Computed values

[DFT-LDA] cassiterite (SnO2), -0.75% biaxial strain in the (110) plane: reciprocal of the direction-averaged inverse hole effective mass = 1.365 m₀, strain energy = 2.293 meV atom⁻¹, mean in-plane stress σ_∥ (positive = tensile) = -4.106 GPa
[GGA-PBEsol] FeLa2LiO6 (R-3), +2.4% biaxial strain in the (0001) plane: reciprocal of the direction-averaged inverse hole effective mass = 1.084 m₀, max. atomic spin moment m_s = 2.297 μB, strain energy = 7.943 meV atom⁻¹, mean in-plane stress σ_∥ (positive = tensile) = 5.021 GPa
[GGA-PBEsol] TiHf2O6 (P-3m1): reciprocal of the direction-averaged inverse hole effective mass = 0.692 m₀
[PW91] SnPb4Se3Te2 (Cm) (remark: doubtful): reciprocal of the direction-averaged inverse hole effective mass = 0.113 m₀
[PBE+D3(BJ)] PdBr2 (C2/c), +2.4% shear strain between [001] and [010]: reciprocal of the direction-averaged inverse hole effective mass = 1.626 m₀, strain energy = 0.210 meV atom⁻¹, shearing stress (τ) = 0.106 GPa
[r2SCAN+D3(BJ)] SiBr4 (P21/c), -1.5% uniaxial strain along [001] (remark: doubtful): reciprocal of the direction-averaged inverse hole effective mass = 2.809 m₀
[GGA-PBE] orthorhombic FeS2, +2% biaxial strain in the (001) plane (remark: doubtful): reciprocal of the direction-averaged inverse hole effective mass = 0.886 m₀
[GGA-PBE] Zn5MgO6 (Cm), +2.4% biaxial strain in the (001) plane: reciprocal of the direction-averaged inverse hole effective mass = 0.569 m₀, strain energy = 8.668 meV atom⁻¹, mean in-plane stress σ_∥ (positive = tensile) = 4.635 GPa
[GGA-PBEsol] layered CoLiO2 (R-3m): reciprocal of the direction-averaged inverse hole effective mass = 3.849 m₀
[r2SCAN meta-GGA] Cd3Zn2S4Se (R3m): reciprocal of the direction-averaged inverse hole effective mass = 0.449 m₀
[r2SCAN meta-GGA] In3Sc5N8 (Pmm2), +2.4% uniaxial strain along [010], other dimensions held (remark: doubtful): reciprocal of the direction-averaged inverse hole effective mass = 0.621 m₀
[GGA-PBEsol] Sn2CaSrO6 (Imm2) (remark: doubtful): reciprocal of the direction-averaged inverse hole effective mass = 1.853 m₀
[PBEsol+U] Ti2SnPb3O9 (Cmmm): reciprocal of the direction-averaged inverse hole effective mass = 0.504 m₀
[GGA-PBEsol] AlNi2Ti2P (R3m): reciprocal of the direction-averaged inverse hole effective mass = 0.728 m₀
[vdW-DF-cx] BiOCl (P4/nmm), on the lattice of YOCl: reciprocal of the direction-averaged inverse hole effective mass = 0.840 m₀
[GGA-PBE] In3Al2GaP3As3 (Cm), -3% uniaxial strain along [001], other dimensions held: reciprocal of the direction-averaged inverse hole effective mass = 0.212 m₀, strain energy = 8.450 meV atom⁻¹, uniaxial stress (tension positive) = -3.688 GPa